1. Ir₂CuInB (space group P4/mmm, no. 123): DFT (r2SCAN) field gradient Vzz (Cu) -1.18 ×10²¹ V/m², field gradient's asymmetry (Cu) 0.00, quadrupole coupling size (Cu) 6.25 MHz, highest NQR line (Cu) 3.13 MHz, field gradient Vzz (In) -7.79 ×10²¹ V/m², field gradient's asymmetry (In) 0.00
2. CsAgAsSe3 (space group C2/m): r²SCAN+rVV10 field gradient Vzz (Cs) 4.48 ×10²¹ V/m², field gradient's asymmetry (Cs) 0.24, quadrupole coupling size (Cs) 0.372 MHz, highest NQR line (Cs) 0.079 MHz, field gradient Vzz (Ag) -19.2 ×10²¹ V/m², field gradient's asymmetry (Ag) 0.26
3. VCo₅Ni₆ (space group Immm, no. 71): DFT (r2SCAN) field gradient Vzz (V) -0.42 ×10²¹ V/m², field gradient's asymmetry (V) 0.48, quadrupole coupling size (V) 0.531 MHz, highest NQR line (V) 0.111 MHz
4. Na3As (space group P63/mmc): DFT (r2SCAN) field gradient Vzz (As) 2.04 ×10²¹ V/m², field gradient's asymmetry (As) 0.00, quadrupole coupling size (As) 15.3 MHz, highest NQR line (As) 7.66 MHz
5. K3Cu2MgF9 (space group Pmmm): r²SCAN+U field gradient Vzz (Cu) 32.7 ×10²¹ V/m², field gradient's asymmetry (Cu) 0.31, quadrupole coupling size (Cu) 174 MHz, highest NQR line (Cu) 88.2 MHz, field gradient Vzz (Mg) -0.92 ×10²¹ V/m², field gradient's asymmetry (Mg) 0.48
6. Co₂CrTi₃(PO₄)₆ (space group R3, no. 146): r²SCAN+U field gradient Vzz (Cr) 0.63 ×10²¹ V/m², field gradient's asymmetry (Cr) 0.39, quadrupole coupling size (Cr) 2.27 MHz, highest NQR line (Cr) 1.17 MHz
7. RbAlTe2 (space group I4/mcm): r²SCAN+rVV10 field gradient Vzz (Rb) 5.66 ×10²¹ V/m², field gradient's asymmetry (Rb) 0.00, quadrupole coupling size (Rb) 18.3 MHz, highest NQR line (Rb) 9.14 MHz, field gradient Vzz (Al) -0.56 ×10²¹ V/m², field gradient's asymmetry (Al) 0.00
8. YAu₃ (space group Pm-3n, no. 223): DFT (r2SCAN) field gradient Vzz (Y) 0.00 ×10²¹ V/m²
9. CsRbGeO₂S (space group C2/m, no. 12): DFT (r2SCAN) field gradient Vzz (Cs) 2.19 ×10²¹ V/m², field gradient's asymmetry (Cs) 0.80, quadrupole coupling size (Cs) 0.182 MHz, highest NQR line (Cs) 0.036 MHz, field gradient Vzz (Rb) 7.16 ×10²¹ V/m², field gradient's asymmetry (Rb) 0.12
10. C₁₆H₁₄N₃O₄Re (space group P2₁, no. 4): r²SCAN+rVV10 field gradient Vzz (Re) -9.13 ×10²¹ V/m², field gradient's asymmetry (Re) 0.58, quadrupole coupling size (Re) 428 MHz, highest NQR line (Re) 121 MHz
11. YCr₂Si₂ (space group I4/mmm, no. 139): DFT (r2SCAN) field gradient Vzz (Y) -2.15 ×10²¹ V/m², field gradient's asymmetry (Y) 0.00, field gradient Vzz (Cr) 2.06 ×10²¹ V/m², field gradient's asymmetry (Cr) 0.00, quadrupole coupling size (Cr) 7.46 MHz, highest NQR line (Cr) 3.73 MHz
12. Sc₄Co₂Ni (space group R-3m, no. 166): DFT (r2SCAN) field gradient Vzz (Co) -0.36 ×10²¹ V/m², field gradient's asymmetry (Co) 0.09, quadrupole coupling size (Co) 3.67 MHz, highest NQR line (Co) 0.785 MHz, field gradient Vzz (Ni) -0.99 ×10²¹ V/m², field gradient's asymmetry (Ni) 0.33
13. trimanganese silicide (Mn₃Si) (space group I4/mmm, no. 139): DFT (r2SCAN) field gradient Vzz (Si) -0.71 ×10²¹ V/m², field gradient's asymmetry (Si) 0.00
14. HfZrNiP (space group P2₁/m, no. 11): DFT (r2SCAN) field gradient Vzz (Hf) -8.37 ×10²¹ V/m², field gradient's asymmetry (Hf) 0.34, quadrupole coupling size (Hf) 682 MHz, highest NQR line (Hf) 144 MHz, field gradient Vzz (Zr) -2.65 ×10²¹ V/m², field gradient's asymmetry (Zr) 0.28
15. Sr₂Ni₃IrSn₄ (space group P-4m2, no. 115): DFT (r2SCAN) field gradient Vzz (Sr) -0.94 ×10²¹ V/m², field gradient's asymmetry (Sr) 0.41, quadrupole coupling size (Sr) 6.95 MHz, highest NQR line (Sr) 1.14 MHz
16. Nb3ZnN (space group Cmcm): DFT (r2SCAN) field gradient Vzz (Zn) -3.72 ×10²¹ V/m², field gradient's asymmetry (Zn) 0.82, quadrupole coupling size (Zn) 11.0 MHz, highest NQR line (Zn) 2.99 MHz, field gradient Vzz (N) -1.29 ×10²¹ V/m², field gradient's asymmetry (N) 0.49